First-principles data

Q: What does HSE06 give for ordered ZrI1.5Br0.5 (P21/m)?
A: The theoretical smallest direct gap is 0.64 eV.

Q: What does HSE06 give for Si (P43212)?
A: The theoretical smallest direct gap is 1.97 eV.
When Si (phase not stated) is measured, the smallest direct gap is 3.4 eV (4.2 K, at the Γ point).